Simulation summary

rhombohedral La2Pd15In2 (R-3m, rhombohedral) | r2SCAN | density: 10.39 g/cm³ | energy above competing phases: 105 meV/atom | cohesive energy: 4.38 eV/atom | states at Fermi level: 0.59 per eV per atom
tetragonal CaWO4 (I4_1/a, tetragonal) | r2SCAN+rVV10 | density: 6.24 g/cm³ | energy above competing phases: -135 meV/atom | cohesive energy: 6.58 eV/atom [measured: density 6.1 g/cm³ (scheelite, single crystal)]
orthorhombic Ge2SeS (Pmc2_1, orthorhombic) | r2SCAN+rVV10 | density: 4.75 g/cm³ | energy above competing phases: 31 meV/atom | cohesive energy: 3.70 eV/atom
Zn2WO4 (C2/c) | r2SCAN | density: 6.72 g/cm³ | energy above competing phases: 92 meV/atom | cohesive energy: 4.94 eV/atom